Simulation summary

- CHF₃ on the GaN(0001) surface with 3/4 ML NH₂ and 1/4 ML NH₃ on the top Ga atoms, molecular adsorbate, areal density 0.95 nm⁻²: r2SCAN+rVV10 (remark: the slab has an unscreened polarization field) net QTAIM charge of the adsorbate -0.02 e, vacuum level shift ΔE_vac due to adsorption 0.37 eV
- HCO* on Br-precovered Mo(110), 6.2 Br nm⁻², in-plane cell area 1.12 nm²: rev-vdW-DF2 net atoms-in-molecules (AIM) charge of the adsorbate -1.18 e, adsorption-induced work function shift Δφ 0.00 eV, maximum harmonic vibrational wavenumber of the adsorbate 2932 cm^-1